Computed values

Q: What does rev-vdW-DF2 give for the neutral v(Ta) defect in TaV2Ru (space group F-43m, no. 216) (supercell size: 32 atoms, reference: pure elements) (remark: doubtful: it includes the strain energy of another functional's geometry)?
A: The formation enthalpy is 3.67 eV.

Task: estimate the SOGGA result for a neutral Mn vacancy in Ti2Mn3Si (space group P63/mmc) (36-atom cell, from the pure elements) (remark: doubtful: it includes the strain energy of another functional's geometry).
Answer: formation enthalpy 2.71 eV

Q: What does SevenNet-0 (machine-learned potential) give for the neutral U(Ir) defect (next to 6 Sn and 3 U) in UIrSn (space group P-62m, no. 189) (supercell size: 27 atoms, reference: pure elements)?
A: The formation enthalpy is 1.76 eV.

Q: What does MACE-MPA-0 (machine-learned potential) give for a neutral H interstitial in Ga5AlP3As3 (space group P3m1) (36-atom cell, from the pure elements)?
A: The formation enthalpy is 1.22 eV.

Q: What does PET-OMat-S (machine-learned potential) give for the neutral V(Se) defect (site 2 of 2) in ordered CdSe0.75Te0.25 (space group Amm2, no. 38) (supercell size: 32 atoms, reference: pure elements)?
A: The formation enthalpy is 2.48 eV.

Task: estimate the MACE-MPA-0 (machine-learned potential) result for a neutral Nb vacancy in TaNbMo2C3 (space group R3m) (28-atom cell, from the pure elements).
Answer: formation enthalpy 4.01 eV

Q: What does r2SCAN give for the neutral Ti(Sr) defect (site 2 of 2) in Sr3NbTi2O9 (space group P-3m1, no. 164) (supercell size: 30 atoms, reference: pure elements)?
A: The formation enthalpy is 4.17 eV.

Task: estimate the r2SCAN+D3(BJ)+SOC result for the neutral Sb(i) defect in ordered Sc5Sb1.5As1.5 (space group P-62m, no. 189) (supercell size: 32 atoms, reference: pure elements) (remark: doubtful: it includes the strain energy of another functional's geometry).
Answer: formation enthalpy -1.91 eV

Task: estimate the PET-OMAD-S (machine-learned potential) result for a neutral Zn vacancy (site 3 of 3) in Sr4PdZn3 (space group Pmm2) (32-atom cell, from the pure elements).
Answer: formation enthalpy 0.60 eV

Q: What does PET-MAD-S 1.6 (machine-learned potential) give for the neutral Cu(i) defect in ordered In0.5Ga0.5As0.5Sb0.5 (space group P-4m2, no. 115) (supercell size: 32 atoms, reference: pure elements)?
A: The formation enthalpy is 1.24 eV.

Task: estimate the revTPSS result for the neutral V(Te) defect (site 1 of 3) in HgAl2SeTe3 (space group P1, no. 1) (supercell size: 35 atoms, reference: pure elements) (remark: doubtful: it includes the strain energy of another functional's geometry).
Answer: formation enthalpy 1.87 eV

Q: What does PBEsol give for the neutral Mn(Ca) defect in Ca2MnWN4 (space group Pmn2_1, no. 31) (supercell size: 32 atoms, reference: pure elements)?
A: The formation enthalpy is 2.80 eV.